Simulation summary

Calculations on rhombohedral Mg6SeTe5 [R3, No. 146] with r²SCAN yield a mass density of 3.682 g/cc, a mean nearest-neighbor separation of 2.709 Å, a lattice constant a of 7.821 Å, a unit-cell edge length c of 22.04 Å and an average of the 4 shortest interatomic distances from the Mg site of 2.764 Å.
With r²SCAN, we obtain for Cs2Pb2O3 [R-3m] a mass density of 6.310 g/cc, a mean nearest-neighbor separation of 2.472 Å, a lattice constant a of 6.464 Å, a unit-cell edge length c of 15.89 Å and an average of the 3 shortest interatomic distances from the Pb site of 2.167 Å.
With r²SCAN, we obtain for LaPdSiN [P4/nmm] a mass density of 7.128 g/cc, a mean nearest-neighbor separation of 2.087 Å, a lattice constant a of 3.962 Å, a unit-cell edge length c of 8.531 Å and an average of the 4 shortest interatomic distances from the Pd site of 2.425 Å.
Calculations on tetragonal Zn2BC2 [I4/mmm, No. 139] with GGA-PBEsol yield a mass density of 5.293 g/cc, a mean nearest-neighbor separation of 1.716 Å, a lattice constant a of 3.111 Å, a unit-cell edge length c of 10.74 Å and an average of the 5 shortest interatomic distances from the Zn site of 2.211 Å.
Calculations on orthorhombic AuLi [Pmma, No. 51] with GGA-PBEsol yield a mass density of 11.57 g/cc, a mean nearest-neighbor separation of 2.684 Å, a lattice constant a of 4.556 Å, a b lattice parameter of 2.781 Å, a unit-cell edge length c of 4.619 Å and an average of the 12 shortest interatomic distances from the Li site of 2.757 Å.
Calculations on orthorhombic BaSrMg3O5 [Imm2, No. 44] with r²SCAN yield a mass density of 4.602 g/cc, a mean nearest-neighbor separation of 2.153 Å, a lattice constant a of 3.517 Å, a b lattice parameter of 4.150 Å, a unit-cell edge length c of 18.68 Å and a mean bond length at the Sr site for 8-fold coordination of 2.721 Å.
Calculations on zincblende AlP ((110) biaxial strain, ε = +0.5%) with r²SCAN yield a mass density of 2.333 g/cc, a mean nearest-neighbor separation of 2.372 Å, a shortest Al–neighbor distance in the first coordination shell of 2.372 Å, a first-shell Al bond distance (max.) of 2.378 Å and an out-of-plane strain ε⊥ for the (110) orientation of -0.291 %. Measurements on unstrained AlP (cubic, F-43m) find a density of 2.4 g/cm³ (300 K).
Calculations on tetragonal HfZn3 [P4/mmm, No. 123] with r²SCAN yield a mass density of 9.843 g/cc, a mean nearest-neighbor separation of 2.702 Å, a lattice constant a of 2.971 Å, a unit-cell edge length c of 7.158 Å and an average of the 12 shortest interatomic distances from the Hf site of 2.915 Å.